First-principles data

Task: estimate the r2SCAN-D4//PBE0-D3(BJ) result for the gas-phase reaction LaCl3 → LaCl2 + Cl (remark: not checked against measurements).
Answer: BDE at 298 K 517.0 kJ/mol

Q: What does ωB97M-V//PBE0-D3(BJ) give for the gas-phase reaction GaH2(vinyl) → GaH2 + vinyl (remark: not checked against measurements)?
A: The BDE at 298 K is 353.5 kJ/mol, the ΔrG (298 K, 1 bar) is 305 kJ/mol, the ΔrG (500 K, 1 bar) is 273 kJ/mol and the ΔrG (700 K, 1 bar) is 240 kJ/mol.

Task: estimate the PBE0-D3(BJ) result for the gas-phase reaction PEtCl2 → PCl2 + Et.
Answer: BDE at 298 K 275.4 kJ/mol and entropy of reaction at 298 K and 1 bar 193 J/(mol K)

Q: What does PBE0-D3(BJ) give for the gas-phase reaction Os(CO)3 → Os(CO)2 + CO (remark: this method missed its lab check; spin-orbit coupling is treated only roughly; a ground state's spin is unsure)?
A: The BDE at 298 K is 228.2 kJ/mol and the entropy of reaction at 298 K and 1 bar is 130 J/(mol K).

Task: estimate the PBE0-D3(BJ) result for the gas-phase reaction AuMe(SMe2) → AuMe + Me2S (remark: this method missed its lab check).
Answer: BDE at 298 K 135.5 kJ/mol and entropy of reaction at 298 K and 1 bar 139 J/(mol K)

Q: What does ωB97M(2)//PBE0-D3(BJ) give for the gas-phase reaction Si(CH2SiMe3)F3 → SiF3 + CH2SiMe3?
A: The BDE at 298 K is 434.1 kJ/mol.

Q: What does r2SCAN-D4//PBE0-D3(BJ) give for the gas-phase reaction Zr(nBu)(NMe2)3 → Zr(NMe2)3 + nBu (remark: not checked against measurements)?
A: The BDE at 298 K is 264.1 kJ/mol.

Q: What does ωB97M(2)//PBE0-D3(BJ) give for the gas-phase reaction WF5 → WF4 + F?
A: The BDE at 298 K is 439.6 kJ/mol.

Task: estimate the r2SCAN-D4//PBE0-D3(BJ) result for the gas-phase reaction SnF4(OH2) → SnF4 + H2O (remark: not checked against measurements).
Answer: BDE at 298 K 75.6 kJ/mol

Q: What does r2SCAN-D4//PBE0-D3(BJ) give for the gas-phase reaction RhCp(CO)(NMe3) → RhCp(CO) + NMe3 (remark: not checked against measurements; the program warned about an electronic state; a ground state's spin is unsure)?
A: The BDE at 298 K is 142.9 kJ/mol.

Q: What does r2SCAN-D4//PBE0-D3(BJ) give for the gas-phase reaction GaMe2(acac) → GaMe(acac) + Me (acac: acetylacetonato) (remark: not checked against measurements)?
A: The BDE at 298 K is 305.0 kJ/mol.

Task: estimate the PBE0-D3(BJ) result for the gas-phase reaction InMe2(acac) → InMe(acac) + Me (acac: acetylacetonato) (remark: not checked against measurements).
Answer: BDE at 298 K 267.4 kJ/mol and entropy of reaction at 298 K and 1 bar 157 J/(mol K)

Task: estimate the PBE0-D3(BJ) result for the gas-phase reaction AlF3(C2H4) → AlF3 + C2H4 (remark: this method missed its lab check).
Answer: BDE at 298 K 71.0 kJ/mol and entropy of reaction at 298 K and 1 bar 126 J/(mol K)

Q: What does ωB97M(2)//PBE0-D3(BJ) give for the gas-phase reaction BCl2(OEt) → BCl(OEt) + Cl (remark: not checked against measurements)?
A: The BDE at 298 K is 503.9 kJ/mol.

Task: estimate the ωB97M-V//PBE0-D3(BJ) result for the gas-phase reaction SbH2(tBu) → SbH2 + tBu.
Answer: BDE at 298 K 202.0 kJ/mol, ΔrG (298 K, 1 bar) 148 kJ/mol, ΔrG (500 K, 1 bar) 112 kJ/mol and ΔrG (700 K, 1 bar) 77 kJ/mol

Q: What does CCSD(T)//PBE0-D3(BJ) give for the gas-phase reaction ZrCl3(NHtBu) → ZrCl3 + NHtBu (remark: not checked against measurements)?
A: The BDE at 298 K is 409.6 kJ/mol.

Q: What does ωB97M-V//PBE0-D3(BJ) in PySCF give for the gas-phase reaction Pd(acac)2 → Pd(acac) + acac (acac: acetylacetonato) (remark: not checked against measurements; unsure, as CCSD(T) disagrees)?
A: The BDE at 298 K is 323.8 kJ/mol.

Q: What does r2SCAN-D4//PBE0-D3(BJ) give for the gas-phase reaction YCp2(SiMe3) → YCp2 + SiMe3 (remark: not checked against measurements)?
A: The BDE at 298 K is 225.6 kJ/mol.

Q: What does ωB97M(2)//PBE0-D3(BJ) give for the gas-phase reaction BMe2(OH) → BMe(OH) + Me (remark: not checked against measurements)?
A: The BDE at 298 K is 436.6 kJ/mol.

Q: What does ωB97M(2)//PBE0-D3(BJ) give for the gas-phase reaction Hf(NCO)(OMe)3 → Hf(OMe)3 + NCO (remark: not checked against measurements)?
A: The BDE at 298 K is 529.5 kJ/mol.

Task: estimate the ωB97M-V//PBE0-D3(BJ) result for the gas-phase reaction Ti(SiH3)(NMe2)3 → Ti(SiH3)(NMe2)2 + NMe2 (remark: not checked against measurements; unsure, as CCSD(T) disagrees).
Answer: BDE at 298 K 339.7 kJ/mol, ΔrG (298 K, 1 bar) 273 kJ/mol, ΔrG (500 K, 1 bar) 229 kJ/mol and ΔrG (700 K, 1 bar) 186 kJ/mol

Task: estimate the CCSD(T)//PBE0-D3(BJ) result for the gas-phase reaction ZrBr(OMe)3 → Zr(OMe)3 + Br (remark: not checked against measurements).
Answer: BDE at 298 K 436.3 kJ/mol

Q: What does ωB97M(2)//PBE0-D3(BJ) give for the gas-phase reaction Ir(acac)(C4H6) → Ir(C4H6) + acac (C4H6: butadiene, acac: acetylacetonato) (remark: not checked against measurements)?
A: The BDE at 298 K is 521.3 kJ/mol.

Q: What does PBE0-D3(BJ) give for the gas-phase reaction InMeCl2 → InMeCl + Cl (remark: not checked against measurements)?
A: The BDE at 298 K is 379.2 kJ/mol and the entropy of reaction at 298 K and 1 bar is 141 J/(mol K).

Q: What does ωB97M-V//PBE0-D3(BJ) give for the gas-phase reaction SnEt → Sn + Et (remark: spin-orbit coupling is treated only roughly)?
A: The BDE at 298 K is 174.2 kJ/mol, the ΔrG (298 K, 1 bar) is 140 kJ/mol, the ΔrG (500 K, 1 bar) is 117 kJ/mol and the ΔrG (700 K, 1 bar) is 93 kJ/mol.

Task: estimate the CCSD(T)//PBE0-D3(BJ) result for the gas-phase reaction PCl4 → PCl3 + Cl.
Answer: BDE at 298 K 79.6 kJ/mol

Q: What does r2SCAN-D4//PBE0-D3(BJ) give for the gas-phase reaction BCl3(thf) → BCl3 + THF (thf: tetrahydrofuran) (remark: this method missed its lab check)?
A: The BDE at 298 K is 68.2 kJ/mol.

Q: What does ωB97M-V//PBE0-D3(BJ) give for the gas-phase reaction GeH4 → GeH3 + H?
A: The BDE at 298 K is 350.8 kJ/mol, the ΔrG (298 K, 1 bar) is 313 kJ/mol, the ΔrG (500 K, 1 bar) is 286 kJ/mol and the ΔrG (700 K, 1 bar) is 259 kJ/mol.

Q: What does ωB97M-V//PBE0-D3(BJ) give for the gas-phase reaction Pd(CO)4 → Pd(CO)3 + CO (remark: not checked against measurements)?
A: The BDE at 298 K is 33.9 kJ/mol, the ΔrG (298 K, 1 bar) is -10 kJ/mol, the ΔrG (500 K, 1 bar) is -42 kJ/mol and the ΔrG (700 K, 1 bar) is -73 kJ/mol.

Task: estimate the ωB97M(2)//PBE0-D3(BJ) result for the gas-phase reaction MoFCl4 → MoFCl3 + Cl.
Answer: BDE at 298 K 208.5 kJ/mol

Q: What does ωB97M-V//PBE0-D3(BJ) give for the gas-phase reaction GaCl(NMe2)2 → Ga(NMe2)2 + Cl (remark: not checked against measurements)?
A: The BDE at 298 K is 443.8 kJ/mol, the ΔrG (298 K, 1 bar) is 403 kJ/mol, the ΔrG (500 K, 1 bar) is 375 kJ/mol and the ΔrG (700 K, 1 bar) is 347 kJ/mol.

Q: What does ωB97M(2)//PBE0-D3(BJ) give for the gas-phase reaction IrCp(CO)(N2) → IrCp(CO) + N2 (remark: not checked against measurements; a ground state's spin is unsure)?
A: The BDE at 298 K is 142.5 kJ/mol.